First-principles data

formula & functional & remark & result \\
\hline
cubic GaSb (111)A/trigonal CaMg₂As₂ (0001) & r2SCAN+rVV10 with HSE06 band edges & - & barrier height for holes going from GaSb to CaMg₂As₂ 0.772 eV; barrier height for electrons going from CaMg₂As₂ to GaSb -0.456 eV \\
P63/m Si3N4(10-10) on Fm-3m LaN(100) & r2SCAN+rVV10 with HSE06 band edges & - & barrier height for holes going from Si₃N₄ to LaN -1.17 eV; barrier height for electrons going from LaN to Si₃N₄ 3.98 eV \\
orthorhombic CaNb₂O₄ (100)/B3 BeTe (110) & r2SCAN+rVV10 with HSE06 band edges & - & barrier height for holes going from CaNb₂O₄ to BeTe 1.15 eV; barrier height for electrons going from BeTe to CaNb₂O₄ 0.859 eV \\
monoclinic Ba₂ZnO₃ (001)/cubic SrTiO₃ (110), fit 2 & r2SCAN+rVV10 with HSE06 band edges & - & barrier height for holes going from Ba₂ZnO₃ to SrTiO₃ 0.437 eV; barrier height for electrons going from SrTiO₃ to Ba₂ZnO₃ 1.57 eV \\
orthorhombic Ge₂ON₂ (100)/cuprite Cu₂O (111) & r2SCAN+rVV10 with HSE06 band edges & - & barrier height for holes going from Ge₂ON₂ to Cu₂O -1.77 eV; barrier height for electrons going from Cu₂O to Ge₂ON₂ 0.736 eV \\
orthorhombic AlInN₂ (110) [wurtzite (10-10)]/rhombohedral RbDyS₂ (112̄0) & r2SCAN+rVV10 with HSE06 band edges & 4f levels left out & barrier height for holes going from AlInN₂ to RbDyS₂ -0.237 eV; barrier height for electrons going from RbDyS₂ to AlInN₂ -0.862 eV \\
hexagonal YSF (0001)/cubic Si (110), fit 2 & r2SCAN+rVV10 with HSE06 band edges & - & barrier height for holes going from YSF to Si -2.47 eV; barrier height for electrons going from Si to YSF -0.0517 eV \\
trigonal CaMg₂Sb₂ (101̄1)/monoclinic Nb₂O₅ (100) & r2SCAN+rVV10 with HSE06 band edges & - & barrier height for holes going from CaMg₂Sb₂ to Nb₂O₅ 3.96 eV; barrier height for electrons going from Nb₂O₅ to CaMg₂Sb₂ 1.03 eV \\
Fm-3m BaO(100) on I-42d ZnGeP2(100) & r2SCAN+rVV10 with HSE06 band edges & - & barrier height for holes going from BaO to ZnGeP₂ -1.75 eV; barrier height for electrons going from ZnGeP₂ to BaO -0.393 eV \\
hexagonal CuScO₂ (101̄0)/tetragonal Bi₂O₂Se (112), fit 2 & r2SCAN+rVV10 with HSE06 band edges & - & barrier height for holes going from CuScO₂ to Bi₂O₂Se -0.560 eV; barrier height for electrons going from Bi₂O₂Se to CuScO₂ 2.14 eV \\
Pnma Ca2Si(001) on P3121 BeF2(10-10) & r2SCAN+rVV10 with HSE06 band edges & - & barrier height for holes going from Ca₂Si to BeF₂ 8.65 eV \\
Fm-3m NaBr(110) on Cc Cu2SiS3(010) & r2SCAN+rVV10 with HSE06 band edges & - & barrier height for holes going from NaBr to Cu₂SiS₃ -1.92 eV; barrier height for electrons going from Cu₂SiS₃ to NaBr 0.911 eV \\
Pnma CaTiO3(010) on C2/m As2Te3(001) & r2SCAN+rVV10 with HSE06 band edges & - & barrier height for holes going from CaTiO₃ to As₂Te₃ -2.18 eV; barrier height for electrons going from As₂Te₃ to CaTiO₃ 1.09 eV \\
cubic NaCl (100)/cubic BaO (100), fit 2 & r2SCAN+rVV10 with HSE06 band edges & - & barrier height for holes going from NaCl to BaO -2.80 eV; barrier height for electrons going from BaO to NaCl 0.655 eV \\
orthorhombic SiSe₂ (010)/cubic BaSnO₃ (100) & r2SCAN+rVV10 with HSE06 band edges & - & barrier height for holes going from SiSe₂ to BaSnO₃ -0.527 eV; barrier height for electrons going from BaSnO₃ to SiSe₂ -0.455 eV \\
monoclinic YTaO₄ (010)/cubic Si (111) & r2SCAN+rVV10 with HSE06 band edges & - & barrier height for holes going from YTaO₄ to Si -3.75 eV; barrier height for electrons going from Si to YTaO₄ 0.768 eV \\